Calculations on NiO(CH$_2$CHCH$_2$)(a) → Ni(CH$_2$CHCH$_2$)(a) + O(a) on the Ni(111) facet with rev-vdW-DF2 (remark: the saddle has no imaginary mode on a rigid slab) yield a Ni-O distance in the transition state (breaking bond) of 2.66 Å, a net Bader charge on the adsorbate in the transition state of -0.94 e and a zero-point correction to the forward barrier of -0.03 eV. With rev-vdW-DF2, we obtain for the reaction Ni(CH3N(CH3)CHCH(CH3)O)(dmap)* → Ni(dmap)* + CH3N(CH3)CHCH(CH3)O* on Ni/Si-terminated NiSi(111) (dmap: 1-dimethylamino-2-propoxide) (remark: the saddle has no imaginary mode on a rigid slab; the barrier may be too low, as DFT didn't follow the whole path) a Ni-O distance in the transition state (breaking bond) of 2.97 Å, a net Bader charge on the adsorbate in the transition state of -2.29 e and a zero-point correction to the forward barrier of -0.02 eV.